We ran TASK on Mg on In's site with added H near the interface of amorphous Al2O3 on amorphous In3GaZn2O8 (2.4 Å into the amorphous In3GaZn2O8 from interface 1) (remark: one site in one model; a metastable level in HSE06; the glass itself may hold the carrier; the same calculation in HSE06 missed its lab check) and found that its E(+2/+1) − EV, with EV of amorphous In₃GaZn₂O₈ is 0.14 eV.
When oxygen vacancy near the a-HfO₂/a-In₃GaZn₂O₈ interface (a-In₃GaZn₂O₈ side of interface 1, d = 6.4 Å) is calculated with HISS (remark: one site in one model; one charge is only metastable; the glass itself may hold the carrier; a lower structure may be missing; the same calculation in HSE06 missed its lab check), the E(+2/0) − EV, with EV of amorphous In₃GaZn₂O₈ is 3.53 eV.